Computed values

When a surface Zr atom (bonded to 6 O, and to Cl of the adsorbate; 1.1 Å below the adsorbate-free surface's top heavy atom) beside reacted SiMe3Cl (split into C3H9Si (on O) and Cl (on Zr)) on hydroxylated monoclinic ZrO2 (001) facet with 7.5 μ-OH groups per nm² (surface coverage 0.93 nm⁻²) is calculated with r²SCAN ΔSCF on r²SCAN+rVV10 geometries (remark: its lab check passed, but had no case like this; other products may be lower; less sure for a transition metal in a compound), the ΔBE(Zr 3d5/2) vs. the substrate peak is -0.11 eV, the initial-state term of ΔE_B(Zr 3d5/2) relative to the substrate line is -0.24 eV and the core-hole screening contribution to the Zr 3d5/2 BE shift relative to the substrate signal is 0.13 eV.